Simulation summary

half-Heusler LiInGe [F-43m]
functional: r²SCAN
localized surface plasmon resonance quality factor −ε1/ε2 at 250 nm: 1.24
reflectivity at 250 nm: 69 %
visible light transmittance of a film 10 nm thick: 24 %
reflectance contrast between polarisations at 250 nm: 0 points